Computed values

[HSE06 + spin-orbit coupling] AsS2 [No. 2], holes in the valence band: thermoelectric power (TEP) at 600 K with doping of 1e+18 per cubic centimetre = 706 uV/K, thermoelectric power (TEP) at 600 K with doping of 1e+19 per cubic centimetre = 508 uV/K, thermoelectric power (TEP) at 600 K with doping of 1e+20 per cubic centimetre = 311 uV/K, thermoelectric power (TEP) at 600 K with doping of 1e+21 per cubic centimetre = 128 uV/K
[r2SCAN meta-GGA] Al2GeO4F2 [No. 62]: per-axis rms displacement of Al atoms from equilibrium at 298 K = 0.059 Å, per-axis rms displacement of Ge atoms from equilibrium at 298 K = 0.052 Å, per-axis rms displacement of O atoms from equilibrium at 298 K = 0.067 Å, per-axis rms displacement of F atoms from equilibrium at 298 K = 0.081 Å